{"formula": "3C-carborundum", "sg": "F-43m", "xc": "DFT (PBEsol)", "relative energy E_rel vs. the P63mc (form 1) polymorph [meV per atom]": 1.36}
{"formula": "sphalerite (zinc monosulfide)", "xc": "DFT (PBE)", "remark": "doubtful: the k-mesh, or the interpolation on it, may be too coarse", "relative energy E_rel vs. the P63mc (form 1) polymorph [meV per atom]": -1.17}